First-principles data

| Formula | Symmetry | System | Functional | Remark | Isotropic ²⁹Si hyperfine coupling a [MHz] | Axial ²⁹Si hyperfine coupling b (A∥ = a + 2b) [MHz] |
|---|---|---|---|---|---|---|
| 4H-SiC | - | point defect Si_i, 4H polytype, charge -1, spin 1/2, about C1 symmetry, nucleus: Si with 2 C at 1.79 to 1.85 Å and 3 Si at 2.04 to 2.48 Å, part of the defect and with the most spin | PBEsol on HSE06 geometries | this charge is never the stable one; the isotropic part lacks core polarization | -150 | -48.2 |
| β-Si3N4 | P63/m | Zn on Si's site, charge -1, spin 1/2, about Cs symmetry, nucleus: Si with 4 N at 1.73 to 1.74 Å, 3.33 Å from the atom with the most spin, mean of 2 alike | DD-PBE0 on HSE06 geometries | the isotropic part lacks core polarization | 2.93 | -0.48 |
| low quartz (SiO2) | - | H_i–Al_Si complex, charge +1, spin 1/2, about C1 symmetry, nucleus: Si with 4 O at 1.59 to 1.67 Å, 1.67 Å from the atom with the most spin | r2SCAN on HSE06 geometries | HSE06, which gave the structure, may spread the hole too far; the isotropic part lacks core polarization | 22.4 | -0.24 |
| zinc-blende SiGe | F-43m | point defect C_i, an ordered alloy, charge -1, spin 1/2, about Cs symmetry, nucleus: Si with 4 Ge at 2.40 to 2.49 Å, 5.86 Å from the atom with the most spin | PBEsol on HSE06 geometries | the isotropic part lacks core polarization | -67.6 | -4.45 |